Simulation summary

[optPBE-vdW] Sc₂NS (P6₃/mmc), (112̄0)-oriented surface, 5.0 Å film: calculated electronic band gap = 0.00 eV
[PBE0] Ru8SiGe7 (R3): calculated electronic band gap = 1.26 eV
[vdW-DF-C09] Ca2LaCu4Ga2 (C2/m), (110) surface, 7.8 Å film: calculated electronic band gap = 0.00 eV
[HISS] MgMnRhPt, (110)-oriented film, about 9 Å thick, with Cd for the outermost Mg: calculated electronic band gap = 0.00 eV
[HISS] Ba₂MgP₂ (Cmc2₁), (100)-oriented surface, 6.6 Å film: calculated electronic band gap = 0.82 eV
[r2SCAN+D3(BJ)] Ta₂Ge (I4/mcm): calculated electronic band gap = 0.00 eV; vs measured: Ta2Ge (phase not stated): band gap 0 eV (a metal, no gap)
[HSE06] YSc2Te4 (C2/m), (001) surface, 6.4 Å film: calculated electronic band gap = 0.00 eV
[r2SCAN] AuAg₃In (R3m), (112̄0)-oriented surface, 7.4 Å film: calculated electronic band gap = 0.00 eV